Calculated properties

rhombohedral Pb$_{2}$STe$_{4}$Zn$_{3}$ (R3m, rhombohedral) by HSE → average electron effective mass 0.68 m_0
orthorhombic CsO$_{2}$PS (Immm, orthorhombic) by LDA → average electron effective mass 2.30 m_0